First-principles data

Formula  System  Method  Remark  Bond length d(F-Cl) [Å]  Vertical offset Δz from the highest non-H atom of the pre-adsorption surface [Å]
Si(111) with a full monolayer of H, one bound to each top Si atom  F atom (in ClF, which has no bond to the surface; bonded to Cl) of reacted ClF3 (split into ClF (with no bond to the surface) and 2 × F (on Si)), coverage 0.87 per nm²  r2SCAN+rVV10  other products may be lower  1.65  3.2